DFT results

tetragonal Mg₂Sc₃Ag (No. 123) by PBEsol -> electronic density of states near the Fermi level (within about 0.4 eV) 1.084 states/eV per atom, shear modulus (VRH average) 30.88 GPa, Young's modulus (Voigt–Reuss–Hill average) 79.07 GPa, stiffness matrix element C11 86.03 GPa, stiffness matrix element C12 52.63 GPa, stiffness matrix element C13 50.06 GPa
tetragonal MgGa₂SnAs₄ (No. 121) by HSE06 -> shear modulus (VRH average) 34.11 GPa, Young's modulus (Voigt–Reuss–Hill average) 86.58 GPa, stiffness matrix element C11 91.28 GPa, stiffness matrix element C12 47.03 GPa, stiffness matrix element C13 47.00 GPa, stiffness matrix element C33 97.94 GPa
orthorhombic MnFeGe(010) surface (No. 59), 5.7 Å slab by PBEsol+DMFT -> largest local d moment surviving at long times in the paramagnet 3.807 μB, maximum instantaneous local moment of a d shell 3.906 μB
TaW2MoS8 (P1) by GFN1-xTB (tight binding) -> electronic density of states near the Fermi level (within about 0.4 eV) 0.333 states/eV per atom
orthorhombic VCr₃(010) surface (No. 63), 8.0 Å slab by HSE06 -> theoretical bandgap 0.00 eV
tetragonal Sc₂HfGa(110) surface (No. 123), 9.0 Å slab by HSE06 -> theoretical bandgap 0.00 eV
monoclinic SiO₂ (No. 12), Pd incorporated on the Si sublattice (site 1 of 2), on 1 of 12 sublattice sites by LDA (remark: doubtful: it includes the strain energy of another functional's geometry) -> energy of substitution 11.82 eV
trigonal KNaTeBr₆ (No. 149), neutral Li interstitial, 27-atom supercell by SCAN -> theoretical largest energy gap near the Fermi level 2.527 eV, theoretical energy separation between the highest filled and lowest empty states 0.000 eV
ZrPd₂Cu, thin (100)-oriented layer, thickness ≈ 8 Å, indexed as {110} in the underlying tetragonal cell by vdW-DF3-opt1 -> electronic density of states near the Fermi level (within about 0.2 eV) 0.887 states/eV per atom
triclinic Re₂SSeTe₂ (No. 2), two-dimensional crystal, number of layers: 1 by r2SCAN -> valence band maximum below the vacuum level 5.14 eV
hexagonal NiIn₆Bi₂ (No. 189) by PBEsol (remark: without LO-TO splitting) -> maximum zone-center phonon frequency (no LO-TO splitting) 156 1/cm
tetragonal RuFeIr₆ (No. 123), Ni incorporated on the Ru sublattice, on 1 of 4 sublattice sites by PBEsol -> energy of substitution 0.37 eV
tetragonal Mn₂Fe₃Pd₃Ni₂(110) surface (No. 99), 3.8 Å slab by r2SCAN (remark: not the ground state) -> WF 4.51 eV
ZrO2 (P42/nmc), Mo substituting for Zr, 1 in 8 by DSH -> theoretical largest energy gap near the Fermi level 4.578 eV, theoretical energy separation between the highest filled and lowest empty states 4.578 eV, total spin moment ms of the cell 2 μB, maximum local spin moment 1.757 μB [lab value: undoped ZrO2 (tetragonal, P42/nmc): band gap = 5.8 eV]
monoclinic Hf₃ZrSi₈ (No. 8) by PET-OMAD-S (machine-learned potential) -> bulk modulus B0 131 GPa
Ba3Mg4Zn4 (I-42m), neutral Zn vacancy, 33-atom cell by r2SCAN -> average displacement of first-nearest-neighbor atoms away from the defect site 0.121 Å, greatest distance moved by any host atom 0.585 Å
cubic LiSr₂RuO₆ (No. 225), neutral Sr vacancy, 40-atom supercell by PBEsol -> electronic density of states near the Fermi level (within about 0.4 eV) 0.397 states/eV per atom
orthorhombic Hf₂ZrCoCu₂Al₃ (No. 38) by r2SCAN -> atomic volume 15.9 A^3/atom
tetragonal Mg₃HfAu₄(110) surface (No. 123), 6.9 Å slab by r2SCAN+SOC -> WF 3.99 eV
trigonal LaAlWO₆ (No. 149), Ce incorporated on the La sublattice, on 1 of 6 sublattice sites by r2SCAN -> total spin moment ms of the cell 1 μB, maximum local spin moment 0.960 μB
Ta5Mn4Fe (P4/mmm) by r2SCAN -> DOS spin polarization near EF 47.40 %, maximum local spin moment 1.370 μB
Ta4NbC5, (001) film, about 9 Å thick, with Ti for the outermost Ta by HISS -> theoretical bandgap 0.00 eV
hexagonal Cs₃AuO (No. 194) by SCAN -> theoretical bandgap 1.59 eV
Cs2PdI2Cl4 (I4/mmm), (100) surface, 16.1 Å film by HSE06 -> theoretical bandgap 2.00 eV